First-principles data

PdPtAu6 in P4/mmm was studied in r²SCAN, where its principal EFG component Vzz at the Pt site equals 0.12 ×10²¹ V/m² and its ηQ(Pt) equals 0.00.